DFT results

Compound, Space group, System, Theory, Remark, Result
AlGa2N2P, P63mc, -, DFT (LDA), -, electronic density of states near the Fermi level (within about 0.4 eV) 0.055 states/eV per atom
Y3Pt2Ni intermetallic, P4/mmm, "Cu-for-Ni substitution, 25% Cu", optPBE-vdW, "doubtful: the k-mesh, or the interpolation on it, may be too coarse", electronic density of states near the Fermi level (within about 0.4 eV) 0.649 states/eV per atom
magnesium cadmium mercury selenide MgCdHg2Se4, P4mm, -, mBEEF, -, electronic density of states near the Fermi level (within about 0.4 eV) 0.337 states/eV per atom
Ru3Rh2Co5 intermetallic, P3m1, -, DFT-HSE06, -, electronic density of states near the Fermi level (within about 0.4 eV) 0.497 states/eV per atom; DOS spin polarization near EF -10.81 %; maximum atom-resolved spin moment 2.292 Bohr magnetons
WTaS3Se, -, "Cl-for-S substitution (site 1 of 3) in a sheet, 1 in 18", DFT-PBEsol, -, electronic density of states near the Fermi level (within about 0.4 eV) 0.386 states/eV per atom
Zr6NO2, Pnnm, -, DFT-HSE06, -, electronic density of states near the Fermi level (within about 0.4 eV) 0.412 states/eV per atom
aluminum diboride, P6/mmm, -, DFT-r2SCAN, -, electronic density of states near the Fermi level (within about 0.4 eV) 0.128 states/eV per atom
La2Ir4Sn3Sb, P-4m2, "neutral Sn vacancy (4-fold site), 30-atom cell", DFT-r2SCAN, -, electronic density of states near the Fermi level (within about 0.4 eV) 0.515 states/eV per atom
zirconium nickel silicide Zr2NiSi3, Fmmm, "neutral Ni-on-Si antisite defect (site 2 of 2), 24-atom cell", DFT (LDA), -, electronic density of states near the Fermi level (within about 0.4 eV) 0.447 states/eV per atom
C11b Cr2Al, I4/mmm, -, DFT-HSE06, -, electronic density of states near the Fermi level (within about 0.4 eV) 0.465 states/eV per atom
vanadium tungsten silicide VW4Si3, I4/mcm, -, rev-vdW-DF2, -, electronic density of states near the Fermi level (within about 0.4 eV) 0.535 states/eV per atom
La6NSe3S2, C2/m, "neutral interstitial S, 36-atom cell", DFT-HSE06, -, electronic density of states near the Fermi level (within about 0.4 eV) 0.306 states/eV per atom